{"compound": "MgAgF4", "space_group": "P21/c", "method": "SevenNet-0 (machine-learned potential)", "cell volume per atom [Å³/atom]": 13.2}
{"compound": "Sc3Si5", "space_group": "P31m", "system": "neutral Si vacancy (V_Si) (3-fold site), supercell of 24 atoms", "method": "DFT-HSE06", "density of states within about 0.4 eV of the Fermi energy [states/eV per atom]": 0.295}
{"compound": "La4InGa2", "space_group": "R-3m", "system": "(10-11)-oriented surface, slab thickness = 13.4 Å", "method": "DFT (LDA)", "remark": "doubtful: it includes the strain energy of another functional's geometry", "surface energy per unit area [J/m^2]": 0.98}
{"compound": "Ti8CoIr7Rh8", "space_group": "P2", "method": "DFT-PBEsol", "E_f [eV/atom]": -0.68}
{"compound": "MnAs2F12", "system": "neutral F vacancy (V_F) (site 5 of 6) in a sheet, supercell of 45 atoms", "method": "DFT-r2SCAN", "net spin magnetic moment per cell [Bohr magnetons]": 14, "largest atomic spin magnetic moment [Bohr magnetons]": 4.616}
{"compound": "CsRbAu2O2", "space_group": "Immm", "method": "MACE-MPA-0 (machine-learned potential)", "VRH shear modulus G [GPa]": 9.91, "isotropic Young's modulus in the Voigt–Reuss–Hill (VRH) scheme [GPa]": 26.20, "frequency of the highest optical mode at Γ in the computed cell [cm⁻¹]": 488.6, "mixing energy relative to RbAuO and CsAuO in the I4/mmm structure [meV atom⁻¹]": 5.024, "Poisson's ratio (Hill)": 0.322, "speed of sound (longitudinal, polycrystalline) [km s⁻¹]": 2.389}
{"compound": "Zr2TiVN4", "space_group": "R3m", "method": "r²SCAN+D3(BJ)-ATM", "density of states within about 0.2 eV of the Fermi energy [states/eV per atom]": 0.465}
{"compound": "Mg2Hg2SeS3", "space_group": "Pm", "method": "DFT-PBEsol", "remark": "doubtful", "harmonic mean of the directional hole effective masses [m₀]": 0.634}